| Formula | System | Theory | Remark | Result |
|---|---|---|---|---|
| a 6-atom W cluster on Cu(100) | unreacted with the surface | PBEsol | the same calculation in r2SCAN+rVV10 missed its lab check; rests on an intact structure that is metastable against reacting with the surface | energy of the heaped or upright form less the flat-lying form 0.22 eV |
| dissociation of adsorbed HCOOH into adsorbed HCOO and H on O-precovered Mo(110) (6.2 O atoms per nm²) | 1.12 nm² cell | r2SCAN+rVV10//rev-vdW-DF2 | the same calculation in rev-vdW-DF2 missed its lab check on clean surfaces' barriers; the barrier may be too high, as the path starts above the reactants' lowest state; any barrier to entering the layer is left out | apparent activation barrier, referenced to the gas-phase reactant -0.84 eV |